{"compound": "Mn11Si8", "space_group": "#62", "method": "r²SCAN", "volume [Å3/atom]": 12.5}
{"compound": "CrB-type LaGa", "system": "no spin", "method": "r²SCAN", "volume [Å3/atom]": 28.1}
{"compound": "Ba5Ga5Pb", "space_group": "#187", "method": "r²SCAN", "volume [Å3/atom]": 31.4}
{"compound": "Dy3InSe2", "space_group": "#164", "method": "r²SCAN+rVV10", "volume [Å3/atom]": 25.0}